First-principles data

α-quartz SiO2 (0001), film thickness 12.7 Å by HSEsol => IP 9.66 eV [observed: SiO2 (amorphous): ionisation energy = 9.4 eV]
Hg2ZnSeTe2 (I-4m2), (100) surface, 9.0 Å film by DFT-PBE => IP 5.10 eV
Bi3SbTe6 (Cm), sheet, 1 layer by PBE+D3(BJ) => IP 5.18 eV
ordered In0.5Al0.5P (11-20) (#156), film thickness 8.0 Å by rSCAN => IP 5.88 eV
Ga2AlAs2Sb (11-20) (#156), film thickness 10.3 Å by TPSS => IP 4.86 eV
ilmenite-type LiTaO3 (0001), film thickness 14.5 Å by DFT-PBE => IP 6.73 eV
ordered AgBr0.5I0.5 (100) (#12), film thickness 6.4 Å by revPBE (remark: doubtful: the cells may differ in a second way, such as a distortion that only some of them made, so their differences needn't come from the stated change) => IP 5.45 eV
HfWO4 (Pmn21), (100) surface, 4.5 Å film by DFT-PBE => IP 2.74 eV
scheelite-type PbWO4 (I41/a), (001) surface, 6.0 Å film by DFT (r2SCAN) => IP 7.55 eV
LuAlO3 (R3c), (11-20) surface, 5.2 Å film by PBE+D4 => IP 5.96 eV
Zn2GeP2Cl2 (#5), 2D sheet, 1-layer-thick film by revPBE+D3(BJ) (remark: doubtful) => IP 4.85 eV
AlBN2 (P3m1), (11-20) surface, 7.1 Å film by DFT (r2SCAN) => IP 5.13 eV
ordered PtS0.5Se1.5 (#8), 2D sheet, 1-layer-thick film by r2SCAN+rVV10 (remark: doubtful) => IP 6.26 eV
Ga2SeS (R3m), sheet, 4 layers by DFT (LDA) (remark: doubtful) => IP 5.87 eV
wurtzite AlAs (P63mc), (10-10) surface, 10.4 Å film by DFT-PBEsol => IP 5.38 eV [observed: AlAs (F-43m): ionisation energy = 6 eV]
NaS2 (110) (#122), film thickness 10.3 Å by HSE06@PBE => IP 6.14 eV
Mo2SeSTe2, 2D sheet by DFT-PBEsol (remark: doubtful) => IP 5.73 eV
SnSi4C3Ge2 (11-20) (#160), film thickness 3.5 Å by WC => IP 4.61 eV
SrF2, (111) slab, approx. thickness 10 Å, Cl instead of the outermost F by DFT (r2SCAN) => IP 8.99 eV
alpha-SnO, 2D sheet, 4-layer stack by PBE+rVV10L => IP 4.28 eV [observed: SnO (P4/nmm): ionisation energy = 4.65 eV (film, p-type, measured in air, photoelectron spectroscopy in air)]
SnPtSe4 (110) (#74), film thickness 5.4 Å by DFT-PBE => IP 5.29 eV
HfSnS4 (110) (#88), film thickness 6.6 Å by PBE0@PBE => IP 6.44 eV
ordered Ga0.6Al0.4P (11-20) (#160), film thickness 3.9 Å by DFT-PBE => IP 5.79 eV
ordered Sb2Se1.5Te1.5 (#6), 2D sheet, 2-layer stack by r2SCAN+D3(BJ) => IP 4.79 eV